Computed values

1. Li4Ni3Fe(PO4)4 (Pm): r²SCAN+U elastic shear modulus 63 GPa, Young's modulus E 158 GPa
2. MnTaO4 (P21/c): r²SCAN elastic shear modulus 105 GPa, Young's modulus E 271 GPa
3. Cu2MoO5 (C2/m): r²SCAN elastic shear modulus 21 GPa, Young's modulus E 57 GPa
4. As3Se2 (R-3m): r²SCAN+D4 elastic shear modulus 17 GPa, Young's modulus E 43 GPa
5. TaGa3 (I4/mmm): r²SCAN elastic shear modulus 94 GPa, Young's modulus E 231 GPa
6. Hf3BN2 (Cmcm): r²SCAN elastic shear modulus 162 GPa, Young's modulus E 399 GPa
7. CaBi2 (Cmcm): r²SCAN+rVV10 elastic shear modulus 21 GPa, Young's modulus E 55 GPa
8. LiAsF6·3H2O (P63mc): r²SCAN+rVV10 elastic shear modulus 13 GPa, Young's modulus E 33 GPa
9. Hg5Se4S (R3m): r²SCAN elastic shear modulus 14 GPa, Young's modulus E 38 GPa
10. Rb4TiO4 (P-1): r²SCAN elastic shear modulus 12 GPa, Young's modulus E 33 GPa
11. Na4NiO4 (P-1): r²SCAN+U elastic shear modulus 27 GPa, Young's modulus E 71 GPa
12. Tm2SiO5 (P21/c): r²SCAN elastic shear modulus 51 GPa, Young's modulus E 134 GPa
13. KAl2Ge2 (I4/mmm): r²SCAN elastic shear modulus 15 GPa, Young's modulus E 38 GPa
14. CaNi3 (R-3m): r²SCAN elastic shear modulus 54 GPa, Young's modulus E 140 GPa
15. SmAg3Se3 (R-3): r²SCAN elastic shear modulus 21 GPa, Young's modulus E 55 GPa
16. Y4TlS2 (Cmcm): r²SCAN elastic shear modulus 40 GPa, Young's modulus E 102 GPa
17. β-zirconium(IV) molybdate: r²SCAN elastic shear modulus 46 GPa, Young's modulus E 120 GPa
18. BaMnV2O8 (C2/m): r²SCAN+U elastic shear modulus 36 GPa, Young's modulus E 89 GPa
19. Zr2CdN (P63/mmc): r²SCAN elastic shear modulus 77 GPa, Young's modulus E 193 GPa
20. dipotassium tetrafluoroberyllate (K2BeF4) (Pnma): r²SCAN+rVV10 elastic shear modulus 21 GPa, Young's modulus E 54 GPa
21. Ti6CSe2 (C2/m): r²SCAN elastic shear modulus 73 GPa, Young's modulus E 189 GPa
22. CaCdSe2 (Pmn21): r²SCAN+rVV10 elastic shear modulus 7 GPa, Young's modulus E 20 GPa
23. Pd2SeS (P42): r²SCAN elastic shear modulus 29 GPa, Young's modulus E 79 GPa
24. CuHg2AlS4 (I-42m): r²SCAN elastic shear modulus 21 GPa, Young's modulus E 59 GPa